| formula | system | functional | remark | result |
|---|---|---|---|---|
| freestanding Hf0.5Zr0.5O2 membrane with (010) faces and 6 cation layers, derived from the monoclinic P21/c polymorph | alternating Hf/Zr planes, (2×1) surface cell, no adsorbates | r2SCAN+rVV10 | not checked against measurements | mean cation Bader charge in cation layer 1 (counted from the surface, mean of both faces) 2.62 e; mean cation Bader charge in cation layer 2 (counted from the surface, mean of both faces) 2.65 e; mean cation Bader charge in cation layer 3 (counted from the surface, mean of both faces) 2.66 e |
| freestanding (011)-oriented HfO2 thin film 12 cation layers thick, cut from the ferroelectric orthorhombic Pca2_1 phase | polar axis along c, 3 H2O adsorbed on each surface and 1 H⁺ transferred from the positive to the negative surface per 37 Å² cell | r2SCAN+rVV10 | not checked against measurements | mean cation Bader charge in cation layer 1 (counted from the polarization's positive face) 2.66 e; mean cation Bader charge in cation layer 2 (counted from the polarization's positive face) 2.67 e; mean cation Bader charge in cation layer 3 (counted from the polarization's positive face) 2.66 e; mean cation Bader charge in cation layer 4 (counted from the polarization's positive face) 2.66 e; mean cation Bader charge in cation layer 5 (counted from the polarization's positive face) 2.66 e; mean cation Bader charge in cation layer 6 (counted from the polarization's positive face) 2.66 e |
| freestanding ZrO2 membrane with (100) faces and 8 cation layers, derived from the monoclinic P21/c polymorph | without adsorbed species | r2SCAN+rVV10 | not checked against measurements | mean cation Bader charge in cation layer 1 (counted from the surface, mean of both faces) 2.58 e; mean cation Bader charge in cation layer 2 (counted from the surface, mean of both faces) 2.66 e; mean cation Bader charge in cation layer 3 (counted from the surface, mean of both faces) 2.67 e; mean cation Bader charge in cation layer 4 (counted from the surface, mean of both faces) 2.67 e |